First-principles data

## intermetallic Mo3Al (Pm-3n), calcium diffusion via vacancies, on Mo's site, paired with a vacancy of Mo
optB86b-vdW on r2SCAN geometries results
remark: not checked against measurements; an upper bound; activation energies built on it missed their lab check
migration barrier Em (∥ [010]): 4.28 eV
upper bound on the migration barrier for three-dimensional diffusion: 4.59 eV
E_saddle,max (solute hops) − E_min (solute–vacancy pair): 2.47 eV

## Ru2Al3 (I4/mmm), Ti migration by the vacancy mechanism, on Al's site, paired with a vacancy of Al
optB86b-vdW on r2SCAN geometries results
remark: not checked against measurements; a lower, disordered structure isn't counted; an upper bound; activation energies built on it missed their lab check
migration barrier within the (001) plane: 0.89 eV
upper bound on the migration barrier for three-dimensional diffusion: 3.41 eV
E_saddle,max (solute hops) − E_min (solute–vacancy pair): 0.89 eV

## Ti3SiC2 (P63/mmc), iron diffusion via vacancies, on Si's site, paired with a vacancy of Si
r²SCAN results
remark: not checked against measurements; a lower path may be missing; activation energies built on it missed their lab check
migration barrier within the (001) plane: 0.77 eV
E_saddle,max (solute hops) − E_min (solute–vacancy pair): 0.68 eV

## Ni3Si (Pm-3m), Re migration by the interstitial mechanism
RPBE on r2SCAN geometries results
remark: not checked against measurements
migration barrier within the (001) plane: 1.03 eV
3D migration barrier: 1.25 eV
highest saddle-point energy along the Re diffusion path relative to bulk Re: 5.52 eV

## Mo2C (molybdenum carbide) (Pbcn), Be_{i} migration, axes a < c < b
optB86b-vdW on r2SCAN geometries results
remark: not checked against measurements
migration barrier within the (010) plane: 1.96 eV
3D migration barrier: 2.08 eV
highest saddle-point energy along the Be diffusion path relative to bulk Be: 3.61 eV

## HfC (hafnium carbide) (Fm-3m), tantalum diffusion via vacancies, on Hf's site, paired with a vacancy of Hf
r²SCAN results
remark: not checked against measurements; activation energies built on it missed their lab check
3D migration barrier: 6.45 eV
E_saddle,max (solute hops) − E_min (solute–vacancy pair): 6.45 eV

## diffusion of the pair of substitutional P and a vacancy on Al sites in bulk Al3Sc
RPBE results
remark: the same calculation in r2SCAN missed its lab check
diffusion barrier: 1.08 eV

## diffusion of the N self-interstitial along the Σ13 (510)[001] symmetric tilt grain boundary in rock-salt TiN
RPBE results
remark: not checked against measurements; may depend on the cell's width
[1-50] migration barrier: 3.84 eV
lowest-direction migration energy relative to bulk: 0.49 eV
migration barrier in the easiest direction minus the bulk's, plus the segregation energy: -3.84 eV

## TiC (titanium carbide) (Fm-3m), Pd_{i} migration
RPBE on r2SCAN geometries results
remark: not checked against measurements
3D migration barrier: 2.92 eV
highest saddle-point energy along the Pd diffusion path relative to bulk Pd: 9.09 eV
E_int − E_min, with E_int for the true interstitial and E_min for the lowest-energy form, on a host site: 2.72 eV
migration barrier for purely interstitial diffusion, without occupying a host lattice site: 0.57 eV

## Ti2AlC (titanium aluminum carbide) (P63/mmc), Ga_{i} migration
PBEsol on r2SCAN geometries results
remark: not checked against measurements
migration barrier within the (001) plane: 0.13 eV
upper bound on the migration barrier for three-dimensional diffusion: 7.22 eV
highest saddle-point energy along the Ga diffusion path relative to bulk Ga: 0.38 eV

## HfSiO4 (I41/amd), Zr_{i} migration, path: the lowest for long-range travel along one line, charge +4
r²SCAN results
remark: not checked against measurements
activation energy for migration: 1.23 eV

## NbB2 (P6/mmm), W migration by the interstitial mechanism
optB86b-vdW on r2SCAN geometries results
remark: not checked against measurements; a lower path may be missing
migration barrier within the (001) plane: 2.11 eV
3D migration barrier: 2.66 eV
highest saddle-point energy along the W diffusion path relative to bulk W: 12.33 eV
migration barrier for purely interstitial diffusion, without occupying a host lattice site: 1.29 eV

## TaC (tantalum carbide) (Fm-3m), calcium diffusion via vacancies, on Ta's site, paired with a vacancy of Ta
PBEsol on r2SCAN geometries results
remark: not checked against measurements; a saddle isn't fully relaxed; activation energies built on it missed their lab check
3D migration barrier: 5.74 eV
E_saddle,max (solute hops) − E_min (solute–vacancy pair): 4.38 eV

## RuSi (ruthenium silicide) (Pm-3m), vanadium diffusion via vacancies, on Ru's site, paired with a vacancy of Ru
optB86b-vdW on r2SCAN geometries results
remark: not checked against measurements; an upper bound; activation energies built on it missed their lab check
3D migration barrier: 3.06 eV
E_saddle,max (solute hops) − E_min (solute–vacancy pair): 2.42 eV

## diffusion of the pair of substitutional Sb and a vacancy on Si sites in bulk fluorite CoSi2
r²SCAN results
remark: not checked against measurements
diffusion barrier: 1.84 eV

## Ta2C (tantalum carbide) (P-3m1), Ge_{i} migration
PBEsol on r2SCAN geometries results
remark: not checked against measurements
migration barrier within the (001) plane: 3.56 eV
upper bound on the migration barrier for three-dimensional diffusion: 4.57 eV
highest saddle-point energy along the Ge diffusion path relative to bulk Ge: 7.91 eV
E_int − E_min, with E_int for the true interstitial and E_min for the lowest-energy form, on a host site: 0.26 eV
migration barrier for purely interstitial diffusion, without occupying a host lattice site: 3.30 eV

## diffusion of the interstitial N along the coincidence interface of Al3Sc(111) with Ti(0001), matched at 1:4 surface cells, rotated by 0°, Ti strained by -1.6% and -1.6%
GGA-PBEsol results
remark: the same calculation in r2SCAN missed its lab check; an idealized interface; the defect probably lies lower away from the interface
[10-1] migration barrier: 0.74 eV
[-12-1] migration barrier: 0.74 eV
lowest-direction migration energy relative to bulk: -0.36 eV
migration barrier in the easiest direction minus the bulk's, plus the segregation energy: -2.02 eV

## TiSi (titanium silicide) (Pnma), scandium diffusion via vacancies, on Ti's site, paired with a vacancy of Ti, axes b < c < a
PBEsol on r2SCAN geometries results
remark: not checked against measurements; activation energies built on it missed their lab check
migration barrier Em (∥ [010]): 3.22 eV
upper bound on the migration barrier for three-dimensional diffusion: 3.69 eV
E_saddle,max (solute hops) − E_min (solute–vacancy pair): 3.15 eV

## hexagonal La2O3, Br_{i} migration, path: the lowest for long-range travel within one plane, charge -1
r²SCAN results
remark: not checked against measurements
activation energy for migration: 1.04 eV
migration volume ΔVm = ∂Em/∂P: 3.4 Å³
dE_m/dε for in-plane biaxial strain, (001) plane (ε > 0 in tension): 138 meV/%
smallest signed change in migration barrier per unit tensile strain over all orientations, uniaxial stress along [100]: -61 meV/%
maximum strain derivative of the migration barrier over orientations, uniaxial stress along [100] (tensile strain positive): 177 meV/%

## diffusion of the interstitial B along the Σ9 (221)[1-10] symmetric tilt grain boundary in CsCl-type RuAl
GGA-PBEsol results
remark: not checked against measurements; some host atoms leave their sites in the lowest form
[1-10] migration barrier: 2.06 eV
[11-4] migration barrier: 2.52 eV
lowest-direction migration energy relative to bulk: 0.69 eV
migration barrier in the easiest direction minus the bulk's, plus the segregation energy: -1.07 eV

## Ti2AlN (titanium aluminum nitride) (P63/mmc), palladium diffusion via vacancies, on Al's site, paired with a vacancy of Al
r²SCAN results
remark: not checked against measurements; activation energies built on it missed their lab check
migration barrier within the (001) plane: 0.84 eV
E_saddle,max (solute hops) − E_min (solute–vacancy pair): 0.76 eV

## MoSi2 (molybdenum silicide) (I4/mmm), manganese diffusion via vacancies, on Mo's site, paired with a vacancy of Mo
r²SCAN results
remark: not checked against measurements; an upper bound; a lower path may be missing; activation energies built on it missed their lab check
migration barrier within the (001) plane: 6.26 eV
E_saddle,max (solute hops) − E_min (solute–vacancy pair): 4.21 eV

## wurtzite BeO (P63mc), diffusion of oxygen-site fluorine via oxygen vacancies, path: the lowest for long-range travel within one plane, charge +1
HSE results
remark: not checked against measurements
activation energy for migration: 4.59 eV

## intermetallic Al3Ir (P63/mmc), iridium vacancy (VIr)
RPBE results
remark: the same calculation in r2SCAN missed its lab check on diffusion in compounds; a lower path may exist; may depend on the cell's size; may not be converged with the cell's size; the crystal distorts easily, so it may depend on the cell
in-plane migration energy Em (⊥ c): 2.52 eV
energy of the saddle point for in-plane (basal) diffusion above the unreconstructed defect configuration: 2.46 eV
activation energy for migration along [001]: 2.65 eV
Em (∥ c) from the lowest metastable minimum on the path: 2.65 eV
transition-state energy for migration along the c axis, referenced to the unreconstructed defect: 2.59 eV

## vacancy diffusion on the Ta sublattice along the (10-12) twin boundary of WC-type TaN
GGA-PBEsol results
remark: not checked against measurements; the defect probably lies lower away from the boundary
[1-210] migration barrier: 2.42 eV
[10-1-1] migration barrier: 3.56 eV
lowest-direction migration energy relative to bulk: 0.55 eV
migration barrier in the easiest direction minus the bulk's, plus the segregation energy: 0.21 eV

## Ti (P63/mmc), rhodium diffusion via vacancies, on Ti's site, paired with a vacancy of Ti
RPBE on r2SCAN geometries results
remark: not checked against measurements; a lower path may be missing
3D migration barrier: 0.62 eV
E_saddle,max (solute hops) − E_min (solute–vacancy pair): 0.63 eV

## diffusion of the pair of substitutional Co and a vacancy on Ni sites in bulk MnP-type NiSi
r²SCAN results
remark: not checked against measurements
diffusion barrier: 2.73 eV

## TaB2 (tantalum boride) (P6/mmm), ruthenium diffusion via vacancies, on Ta's site, paired with a vacancy of Ta
optB86b-vdW on r2SCAN geometries results
remark: not checked against measurements; activation energies built on it missed their lab check
migration barrier within the (001) plane: 4.66 eV
upper bound on the migration barrier for three-dimensional diffusion: 7.65 eV
E_saddle,max (solute hops) − E_min (solute–vacancy pair): 2.58 eV

## alpha-quartz GeO2 (P3121), interstitial vanadium diffusion, path: the lowest for long-range travel along one line, charge +2
r²SCAN results
remark: not checked against measurements
activation energy for migration: 0.36 eV

## ZrB2 (zirconium boride) (P6/mmm), Li_{i} migration
r²SCAN results
remark: not checked against measurements
migration barrier within the (001) plane: 1.02 eV
3D migration barrier: 1.92 eV

## TiAlN2 (I41/amd), Rh migration by the vacancy mechanism, an ordered alloy, on N's site, paired with a vacancy of N
optB86b-vdW on r2SCAN geometries results
remark: not checked against measurements; activation energies built on it missed their lab check
3D migration barrier: 3.60 eV
E_saddle,max (solute hops) − E_min (solute–vacancy pair): 0.96 eV

## Zr (P63/mmc), antimony diffusion via vacancies, on Zr's site, paired with a vacancy of Zr
optB86b-vdW on r2SCAN geometries results
remark: not checked against measurements
migration barrier within the (001) plane: 1.00 eV
upper bound on the migration barrier for three-dimensional diffusion: 1.22 eV
E_saddle,max (solute hops) − E_min (solute–vacancy pair): 1.00 eV
solute–vacancy binding energy (positive = attractive): 0.21 eV